Calculated properties

monoclinic TaVSe5 (space group #6), lattice parameters set to TaNbSe5 values by DFT (PBE) → average nearest-neighbor distance ⟨dNN⟩ 2.494 Å, mean distance d_avg of the 6 nearest atoms from the V site 2.569 Å
tetragonal ZrGeTe (space group #129), uniaxially strained by +2.4% along [001], zero transverse strain by PBE+D3(BJ) → average nearest-neighbor distance ⟨dNN⟩ 2.853 Å, minimum first-shell coordination distance d_min of Te 2.953 Å, maximum distance from Te to its first-shell neighbors 3.443 Å
GeGa2Te4, sheet, lattice parameters set to GeSb2Te4 values by DFT (PBEsol) → average nearest-neighbor distance ⟨dNN⟩ 2.811 Å, geometric thickness (center to center of the outermost atoms) 9.681 Å, mean distance d_avg of the 6 nearest atoms from the Ga site 2.893 Å
SnBr2, sheet by DFT (PBEsol) → average nearest-neighbor distance ⟨dNN⟩ 2.978 Å, geometric thickness (center to center of the outermost atoms) 3.333 Å, unit cell dimension a 4.274 Å, mean distance d_avg of the 6 nearest atoms from the Sn site 2.978 Å
monoclinic GeSiN2O (space group #4), uniaxially strained by +2% along [010], zero transverse strain by DFT (PBEsol) → average nearest-neighbor distance ⟨dNN⟩ 1.711 Å, minimum first-shell coordination distance d_min of O 1.644 Å
Ge2SbScSe5, sheet, in-plane εxx = εyy = +1% by DFT (PBEsol) → average nearest-neighbor distance ⟨dNN⟩ 2.736 Å, geometric thickness (center to center of the outermost atoms) 12.84 Å, minimum first-shell coordination distance d_min of Se 2.609 Å, maximum distance from Se to its first-shell neighbors 2.979 Å
rhombohedral InLiH2F2 (space group #160), lattice parameters set to YLiH2F2 values by PBE+D3(BJ) → average nearest-neighbor distance ⟨dNN⟩ 2.005 Å, mean distance d_avg of the 8 nearest atoms from the In site 2.191 Å
Sn5CdO6 (space group Pmm2), on the lattice of Sn5ZnO6 by PBE+D3(BJ) → average nearest-neighbor distance ⟨dNN⟩ 2.205 Å, mean distance d_avg of the 4 nearest atoms from the Cd site 2.299 Å
trigonal Ge2C (space group #164), lattice parameters set to Si2C values by DFT (PBE) → average nearest-neighbor distance ⟨dNN⟩ 2.029 Å, average distance from the Ge site to its first coordination shell 2.219 Å
CdCl2-type CoCl2 (space group #166), uniaxially strained by +1.6% along [11-20], zero transverse strain by rVV10 → average nearest-neighbor distance ⟨dNN⟩ 2.451 Å, minimum first-shell coordination distance d_min of Cl 2.451 Å, maximum distance from Cl to its first-shell neighbors 2.468 Å
tetragonal NiW (space group #123), under +3.6% shear between [100] and [001] by DFT (PBEsol) → average nearest-neighbor distance ⟨dNN⟩ 2.596 Å, minimum first-shell coordination distance d_min of Ni 2.596 Å, maximum distance from Ni to its first-shell neighbors 2.663 Å
TiWAs2 (space group Imm2), +1% biaxial strain in the (010) plane, other dimensions held by DFT (PBEsol) → average nearest-neighbor distance ⟨dNN⟩ 2.552 Å, minimum first-shell coordination distance d_min of As 2.543 Å, maximum distance from As to its first-shell neighbors 2.593 Å
MoS2, sheet, in-plane εxx = εyy = +3% by DFT-LDA → average nearest-neighbor distance ⟨dNN⟩ 2.397 Å, geometric thickness (center to center of the outermost atoms) 3.040 Å, minimum first-shell coordination distance d_min of Mo 2.397 Å, maximum distance from Mo to its first-shell neighbors 2.397 Å
rhombohedral Ag2I3 (space group #167), lattice parameters set to Ag2Br3 values by r2SCAN meta-GGA → average nearest-neighbor distance ⟨dNN⟩ 2.829 Å, mean distance d_avg of the 4 nearest atoms from the I site 2.840 Å
rhombohedral AgInO3 (space group #160), lattice parameters set to CuInO3 values by DFT (PBEsol) → average nearest-neighbor distance ⟨dNN⟩ 1.985 Å, mean distance d_avg of the 5 nearest atoms from the Ag site 1.962 Å
PbSnO2 (space group P4mm), +2% uniaxial strain along [001], other dimensions held by PBE+D3(BJ) → average nearest-neighbor distance ⟨dNN⟩ 2.259 Å, minimum first-shell coordination distance d_min of Sn 2.224 Å, maximum distance from Sn to its first-shell neighbors 2.224 Å